formula  space group  case  theory  remark  result
Ca<sub>2</sub>BiF  P2<sub>1</sub>/c  Sn<sub>Bi</sub>  r2SCAN+rVV10 with HSE06 band edges  further charges may be stable  free-to-bound emission linewidth at room temperature (electron capture in charge state 0) 0.35 eV
C<sub>14</sub>H<sub>16</sub>CdN<sub>2</sub>O<sub>6</sub>S(001) slab  C2/c  terminated by H over 2 O  r2SCAN+rVV10  -  tensile surface stress τ averaged over in-plane directions 0.2 N/m
Y2ScInS6  R3  self-trapped electron  r2SCAN  no self-trapped carrier was found  E<sub>trap</sub> 0.00 eV
copper silver sulfide  Pnma  Co<sub>Cu</sub>  r2SCAN with HSE06 band edges  -  free-to-bound emission linewidth at room temperature (electron capture in charge state +1) 0.22 eV
β-Ga2O3  C2/m  Ca on Ga's site next to a vacancy of O  HSE06  -  (3+/2+) defect level above the top of the valence band 0.29 eV; (3+/2+) defect level below the bottom of the conduction band 3.89 eV; (2+/+) defect level above the top of the valence band 0.36 eV; (2+/+) defect level below the bottom of the conduction band 3.82 eV; (+/-) defect level above the top of the valence band 3.02 eV; (+/-) defect level below the bottom of the conduction band 1.16 eV
Ga7AlSb8  F-43m  neutral Al vacancy, Al-rich  r2SCAN+rVV10  -  formation energy before relaxation 2.87 eV
MnGeO4  Cmmm  (100) surface, ending in O over MnGeO2  r2SCAN+U  -  Δz of surface O (positive away from the slab center) 0.03 Å
ordered Ga<sub>0.75</sub>Al<sub>0.25</sub>N  Cm  V<sub>N</sub>, site 2a at 0.44 0 0.77, in the growth that favours it most  r2SCAN with HSE06 band edges  -  defect formation energy ΔH<sub>D</sub>,q (q = +3, E<sub>F</sub> = E<sub>V</sub>) -1.10 eV; defect formation energy ΔH<sub>D</sub>,q (q = +2, E<sub>F</sub> = E<sub>V</sub>) -0.74 eV; defect formation energy ΔH<sub>D</sub>,q (q = +1, E<sub>F</sub> = E<sub>V</sub>) -0.33 eV; defect formation energy ΔH<sub>D</sub>,q (q = 0, E<sub>F</sub> = E<sub>V</sub>) 2.79 eV; defect formation energy ΔH<sub>D</sub>,q (q = -1, E<sub>F</sub> = E<sub>V</sub>) 6.20 eV; defect formation energy ΔH<sub>D</sub>,q (q = -2, E<sub>F</sub> = E<sub>V</sub>) 10.64 eV
Bi2Cu3O8  P21/c  (001) surface, ending in half a plane of Cu2O4 over BiO2  r2SCAN  -  specific surface energy 0.73 J m-2
Y<sub>5</sub>Ru<sub>2</sub>  C2/c  isolated Mn solute atom  r2SCAN  it replaces Y; with a chemical potential of -0.26 eV for the replaced atom  ΔH<sub>sol</sub> (elemental solute reference) 0.54 eV
La<sub>4</sub>Rh<sub>3</sub>  I-43d  isolated In solute atom  r2SCAN  it replaces Rh; with a chemical potential of -1.44 eV for the replaced atom  ΔH<sub>sol</sub> (elemental solute reference) -0.44 eV
Ga<sub>2</sub>GeSe(101) slab  I-42d  terminated by a half layer of Ga over Ge, from the bulk band edges  HSE06  -  VBM depth below vacuum 5.01 eV
Ca4O(PO4)2  P21  (100) surface, ending in Ca over CaO, 2 O and O, from the bulk band edges  r2SCAN  -  EA -0.08 eV
ZnGe<sub>0.5</sub>Sn<sub>0.5</sub>P<sub>2</sub>  I-42d  disordered solid solution  r2SCAN  -  volume per atom 21.2 Å³ per atom
monoclinic HfO2  P21/c  Lu on Hf's site next to Ti on Hf's site  r2SCAN  -  binding energy of the complex (Lu<sub>Hf</sub>′ + Ti<sub>Hf</sub><sup>×</sup> -> (Lu<sub>Hf</sub>-Ti<sub>Hf</sub>)′, isolated defects minus complex) 0.14 eV; binding energy of the complex (Lu<sub>Hf</sub>′ + Ti<sub>Hf</sub>′ -> (Lu<sub>Hf</sub>-Ti<sub>Hf</sub>)′′, isolated defects minus complex) -0.16 eV; binding energy of the complex (Lu<sub>Hf</sub>′ + Ti<sub>Hf</sub>′′ -> (Lu<sub>Hf</sub>-Ti<sub>Hf</sub>)′′′, isolated defects minus complex) -0.37 eV
Sr2ZnWO6  P21/c  La on Sr's site, in the growth that favours it most  r2SCAN with HSE06 band edges  further charges may be stable; The perfect crystal gains by a distortion that a defect or a carrier set off in another calculation, so it is probably unstable at 0 K, and these numbers are for the undistorted form  formation energy (E<sub>F</sub> = E<sub>g</sub>/2) -0.94 eV